- MoRuGe, (11-20) film, about 8 Å thick (on the ordered crystal's own axes), with Pd for the outermost Ru: HSE06 electronic DOS in a window of about ±0.2 eV centered on the Fermi energy 0.546 states/eV per atom
- Zr3Ti2Ir3 (P63/mcm), Fe substituting for Ir, 8.33% Fe: LDA electronic DOS in a window of about ±0.4 eV centered on the Fermi energy 1.011 states/eV per atom
- (010)-oriented Ru2Co3Ni2 surface (Cm, no. 8), 7.1 Å film: HSE06 total magnetic moment per atom 1.6 μB/atom
- CuHfNS (R-3m, no. 166), arsenic at the sulfur position, 1 in 8: PBEsol theoretical largest gap near EF 0.342 eV, theoretical energy gap between occupied and unoccupied states 0.000 eV
- Zr4Co7Ge6 (Im-3m, no. 229), aluminum at the cobalt position (6-fold site), 1 in 14: HISS electronic DOS in a window of about ±0.4 eV centered on the Fermi energy 0.499 states/eV per atom
- La2AgZn3Ga4 (P-4m2, no. 115), neutral vacancy on the zinc sublattice (5-fold site), 30-atom cell: SOGGA electronic DOS in a window of about ±0.4 eV centered on the Fermi energy 0.474 states/eV per atom
- Hf3Ti2Sb3 (P6_3/mcm, no. 193), neutral antimony-on-titanium antisite, 32-atom cell, from the pure elements: r2SCAN ΔEf 3.6 eV
- hafnium triselenide (P2_1/m, no. 11), isolated sheet, 1 layer: LDA CBM depth below vacuum 5.0 eV
- CaMnNiP2 (I-4m2, no. 119), neutral vacancy on the calcium sublattice, 25-atom cell, from the pure elements: PET-OMat-S (machine-learned potential) ΔEf 2.6 eV
- (010)-oriented Zr3B4 surface (Immm, no. 71), 8.8 Å film: HSEsol electronic DOS in a window of about ±0.2 eV centered on the Fermi energy 0.339 states/eV per atom
- (100)-oriented CdSn4Se5 surface (I4/m, no. 87), 9.3 Å film: HSE06 surface energy σ 0.2 J/m2
- ordered In0.25Ga0.75N (Pmm2, no. 25), phosphorus at the nitrogen position (next to 2 Ga and 2 In), 1 in 16: PBEsol substitution energy E_sub 1.7 eV
- (100)-oriented AlB2PAs2 surface (Imm2, no. 44), 3.5 Å film: SCAN (remark: doubtful: it includes the strain energy of another functional's geometry) surface energy σ 0.9 J/m2
- NbSiSe (P4/nmm, no. 129), isolated sheet, 1 layer: rVV10 work function Φ 4.7 eV
- Mo5B2P (Fmmm, no. 69), sulfur at the phosphorus position, 1 in 4: r2SCAN a 8.414 Å, cell parameter along the b axis 8.416 Å, c 11.17 Å, ⟨dNN⟩ (dopant site, 10-fold coordination) 2.595 Å, atomic volume change ΔΩ/Ω0 -0.003 %
- BaSrScTiO6 (F-43m, no. 216): OFR2 (remark: doubtful: the cell and its end members may not have kept one structure) formation energy referenced to the Fm-3m phases of Ba2ScTiO6 and Sr2ScTiO6 4.612 meV per atom